Computed values

(11-20) Co$_{2}$Pd$_{2}$Ni$_{3}$ surface (No. 160), 3.9 Å thick film; DFT (r2SCAN) (remark: doubtful); spin polarization near the Fermi level -68.48 %
Zr$_{3}$In (No. 139); DFT-PBEsol; electronic density of states near the Fermi level (within about 0.4 eV) 0.956 states/eV per atom